Simulation summary

formula & symmetry & method & result \\
\hline
RbCaGeBr$_{5}$ & #15 & r2SCAN+rVV10 & average QTAIM charge of Rb 0.86 e; average QTAIM charge of Ca 1.57 e; average QTAIM charge of Ge 1.01 e; average QTAIM charge of Br -0.69 e \\
Mn$_{2}$Pd$_{3}$Cu$_{2}$ & #12 & DFT-r2SCAN & average QTAIM charge of Mn 0.84 e; average QTAIM charge of Pd -0.58 e; average QTAIM charge of Cu 0.03 e \\
VO$_{2}$ & #2 & r2SCAN+U & average QTAIM charge of V 2.21 e; average QTAIM charge of O -1.11 e \\
SrMg$_{3}$Sn$_{2}$ & #12 & DFT-r2SCAN & average QTAIM charge of Sr 1.39 e; average QTAIM charge of Mg 1.39 e; average QTAIM charge of Sn -2.78 e \\
Ta$_{6}$W$_{5}$Mo & #71 & DFT-r2SCAN & average QTAIM charge of Ta 0.67 e; average QTAIM charge of W -0.72 e; average QTAIM charge of Mo -0.42 e \\
Ti$_{4}$GaSiN$_{2}$ & #187 & DFT-r2SCAN & average QTAIM charge of Ti 1.47 e; average QTAIM charge of Ga -1.00 e; average QTAIM charge of Si -1.14 e; average QTAIM charge of N -1.88 e \\
Y$_{2}$V$_{4}$Al$_{3}$C$_{3}$ & #15 & DFT-r2SCAN & average QTAIM charge of Y 1.63 e; average QTAIM charge of V 1.10 e; average QTAIM charge of Al -0.70 e; average QTAIM charge of C -1.86 e \\
Hf2Pd3Cu & P4mm & DFT-r2SCAN & average QTAIM charge of Hf 1.74 e; average QTAIM charge of Pd -1.00 e; average QTAIM charge of Cu -0.47 e \\
Ba$_{3}$Au$_{2}$Zn & #123 & DFT-r2SCAN & average QTAIM charge of Ba 1.17 e; average QTAIM charge of Au -1.26 e; average QTAIM charge of Zn -1.01 e \\
C$_{2}$H$_{7}$N$_{11}$ & #2 & r2SCAN+rVV10 & average QTAIM charge of C 1.69 e; average QTAIM charge of H 0.47 e; average QTAIM charge of N -0.61 e \\
Hf$_{2}$Si & #189 & DFT-r2SCAN & average QTAIM charge of Hf 1.02 e; average QTAIM charge of Si -2.05 e \\
CrPd$_{12}$Bi$_{3}$ & #123 & DFT-r2SCAN & average QTAIM charge of Cr 0.96 e; average QTAIM charge of Pd -0.25 e; average QTAIM charge of Bi 0.69 e \\
triclinic WO$_{3}$ & #2 & DFT-r2SCAN & average QTAIM charge of W 3.18 e; average QTAIM charge of O -1.06 e \\
Tl$_{2}$GeF$_{6}$ & #164 & DFT-r2SCAN & average QTAIM charge of Tl 0.92 e; average QTAIM charge of Ge 2.78 e; average QTAIM charge of F -0.77 e \\
Ba2AgZn3Ge4 & P-4m2 & DFT-r2SCAN & average QTAIM charge of Ba 1.24 e; average QTAIM charge of Ag -0.29 e; average QTAIM charge of Zn 0.07 e; average QTAIM charge of Ge -0.60 e \\
BaSr2Ca & F-43m & DFT-r2SCAN & average QTAIM charge of Ba 0.53 e; average QTAIM charge of Sr 0.42 e; average QTAIM charge of Ca -1.36 e \\
V$_{12}$ZnSn$_{3}$ & #47 & DFT-r2SCAN & average QTAIM charge of V 0.40 e; average QTAIM charge of Zn -1.00 e; average QTAIM charge of Sn -1.28 e \\
Mo$_{4}$Al & #87 & DFT-r2SCAN & average QTAIM charge of Mo -0.23 e; average QTAIM charge of Al 0.91 e \\
YAgCl$_{4}$ & #10 & r2SCAN+rVV10 & average QTAIM charge of Ag 0.61 e; average QTAIM charge of Y 2.18 e; average QTAIM charge of Cl -0.70 e \\
perovskite CsCaH3 & Pm-3m & DFT-r2SCAN & average QTAIM charge of Cs 0.75 e; average QTAIM charge of Ca 1.52 e; average QTAIM charge of H -0.76 e \\
SrZn3In9 & C2/m & DFT-r2SCAN & average QTAIM charge of Sr 1.39 e; average QTAIM charge of Zn -0.14 e; average QTAIM charge of In -0.11 e \\
Mg$_{8}$InGa$_{2}$ & #12 & DFT-r2SCAN & average QTAIM charge of Mg 1.32 e; average QTAIM charge of In -3.39 e; average QTAIM charge of Ga -3.58 e \\
Zr2Au3Al2 & C2/m & DFT-r2SCAN & average QTAIM charge of Zr 1.48 e; average QTAIM charge of Au -1.75 e; average QTAIM charge of Al 1.15 e \\
TlSbSiSe$_{4}$ & #11 & r2SCAN+rVV10 & average QTAIM charge of Tl 0.63 e; average QTAIM charge of Sb 1.07 e; average QTAIM charge of Si 2.25 e; average QTAIM charge of Se -0.99 e \\
Nd$_{2}$Ir$_{7}$ & #166 & DFT-r2SCAN & average QTAIM charge of Nd 1.67 e; average QTAIM charge of Ir -0.48 e \\
FeRuSb$_{6}$ & #12 & r2SCAN+rVV10 & average QTAIM charge of Fe 0.16 e; average QTAIM charge of Ru -0.50 e; average QTAIM charge of Sb 0.06 e \\
Ca$_{3}$Rh$_{4}$Si$_{4}$ & #217 & DFT-r2SCAN & average QTAIM charge of Ca 1.40 e; average QTAIM charge of Rh -1.36 e; average QTAIM charge of Si 0.30 e \\
In$_{2}$GeI$_{8}$ & #12 & r2SCAN+rVV10 & average QTAIM charge of In 1.14 e; average QTAIM charge of Ge 0.76 e; average QTAIM charge of I -0.38 e \\
Cs3IO5 & Cmcm & DFT-r2SCAN & average QTAIM charge of Cs 0.88 e; average QTAIM charge of I 3.40 e; average QTAIM charge of O -1.21 e \\
Ti$_{5}$Ni$_{4}$Ir & #123 & DFT-r2SCAN & average QTAIM charge of Ti 1.36 e; average QTAIM charge of Ni -1.30 e; average QTAIM charge of Ir -1.60 e \\
TiCuZn$_{2}$ & #123 & DFT-r2SCAN & average QTAIM charge of Ti 1.02 e; average QTAIM charge of Cu -0.20 e; average QTAIM charge of Zn -0.41 e \\
Ba$_{2}$Sr(BO$_{3}$)$_{2}$ & #12 & DFT-r2SCAN & average QTAIM charge of Ba 1.61 e; average QTAIM charge of Sr 1.62 e; average QTAIM charge of B 2.39 e; average QTAIM charge of O -1.60 e \\